Calculated properties

At the SevenNet-l3i5 (machine-learned potential) level, TiMo5Ir2 in P-4m2 shows an E_form of -0.28 eV atom⁻¹. According to r2SCAN+rVV10, C10H6Se2 in P-1 has a harmonic average of the effective mass of holes over crystal directions of 2.030 m₀. According to LDA, Sn2SeS3 in Pmc21 has an average volume per atom of 21.9 A^3/atom. According to r²SCAN, La12Zn3Al in P4/mmm has an average volume per atom of 30.5 A^3/atom.